First-principles data

Crystal  Symmetry  System  Method  Remark  Result
Al16P8I13Br11  P1  Te on I's site  r2SCAN, against HSE06's band edges  -  donor ionization energy 2.72 eV; acceptor ionisation energy (EA − EV) 1.09 eV; depth of the defect's deepest level from the nearer band edge 1.09 eV; defect-related photoluminescence (PL) peak energy 1.59 eV; classical barrier for nonradiative carrier capture 1.68 eV
monoclinic (COS)(CO2)8  Cm  N substitutional on O  r2SCAN+rVV10, against HSE06's band edges  -  donor ionization energy 6.07 eV; acceptor ionisation energy (EA − EV) 3.22 eV; depth of the defect's deepest level from the nearer band edge 3.22 eV; defect-related photoluminescence (PL) peak energy 3.01 eV; classical barrier for nonradiative carrier capture 8.33 eV
monoclinic ScAlO3  C2/m  H in an interstitial position  r2SCAN, against HSE06's band edges  -  donor ionization energy 1.70 eV; acceptor ionisation energy (EA − EV) 4.42 eV; depth of the defect's deepest level from the nearer band edge 1.70 eV; E_f(H_i⁺) at the VBM referenced to H2(g) -2.17 eV
Zr2O2SeS  P4mm  interstitial H  r2SCAN+rVV10, against HSE06's band edges  -  donor ionization energy 0.10 eV; acceptor ionisation energy (EA − EV) 1.37 eV; depth of the defect's deepest level from the nearer band edge 0.10 eV; ΔE_form(H_i, q = +1) at the VBM 1.27 eV
LiInO2  I41/amd  interstitial H  a hydrogen-like model (on r2SCAN's band mass)  a hydrogen-like estimate  donor ionization energy 0.01 eV; depth of the defect's deepest level from the nearer band edge 0.01 eV
orthorhombic ZnBeTe2  Pmn21  H in an interstitial position  r2SCAN, against HSE06's band edges  -  donor ionization energy 2.12 eV; acceptor ionisation energy (EA − EV) 0.54 eV; depth of the defect's deepest level from the nearer band edge 0.54 eV; ΔE_form(H_i, q = +1) at the VBM 1.51 eV
tetragonal DyNbO4  I41/a  Zr substitutional on Nb  r2SCAN, against HSE06's band edges  4f levels left out  donor ionization energy 4.59 eV; depth of the defect's deepest level from the nearer band edge 0.97 eV; acceptor ionisation energy (EA − EV) 0.97 eV
LiCu3I4  Pnma  interstitial H  r2SCAN, against HSE06's band edges  -  donor ionization energy 2.96 eV; acceptor ionisation energy (EA − EV) 1.26 eV; depth of the defect's deepest level from the nearer band edge 1.26 eV; ΔE_form(H_i, q = +1) at the VBM 1.34 eV
monoclinic LaGaSi5N8  Cm  B substitutional on Si  r2SCAN, against HSE06's band edges  -  donor ionization energy 2.21 eV; acceptor ionisation energy (EA − EV) 2.02 eV; depth of the defect's deepest level from the nearer band edge 2.02 eV
orthorhombic ScGaAl2N4  Cmc21  C substitutional on N  r2SCAN, against HSE06's band edges  -  donor ionization energy 3.81 eV; acceptor ionisation energy (EA − EV) 1.67 eV; depth of the defect's deepest level from the nearer band edge 1.67 eV; acceptor-related photoluminescence band maximum ħω_max 2.35 eV; classical barrier for nonradiative carrier capture 2.07 eV
orthorhombic BaSi2O5  -  Cu in an interstitial position  r2SCAN, against HSE06's band edges  -  donor ionization energy 1.44 eV; depth of the defect's deepest level from the nearer band edge 1.44 eV; acceptor ionisation energy (EA − EV) 5.16 eV
CuGe2P3  Cc  interstitial H  r2SCAN, against HSE06's band edges  -  donor ionization energy 0.05 eV; acceptor ionisation energy (EA − EV) 0.59 eV; depth of the defect's deepest level from the nearer band edge 0.05 eV; ΔE_form(H_i, q = +1) at the VBM 1.29 eV
monoclinic CaGe4O9  C2  Au in an interstitial position  a hydrogen-like model (on r2SCAN's band mass)  a hydrogen-like estimate  donor ionization energy 0.04 eV
orthorhombic SrHgS2  Pnnm  Na substitutional on Sr  r2SCAN, against HSE06's band edges  -  donor ionization energy 2.78 eV; EA − EV of the dopant 0.76 eV
K3Ta2As4O12Cl  P-3  Ge on As's site  r2SCAN, against HSE06's band edges  -  donor ionization energy 2.07 eV; acceptor ionisation energy (EA − EV) 2.21 eV; depth of the defect's deepest level from the nearer band edge 2.07 eV
tetragonal BaMgSbF  P4/nmm  H in an interstitial position  r2SCAN+rVV10, against HSE06's band edges  -  donor ionization energy 1.08 eV; acceptor ionisation energy (EA − EV) 0.67 eV; depth of the defect's deepest level from the nearer band edge 0.67 eV; ΔE_form(H_i, q = +1) at the VBM 1.12 eV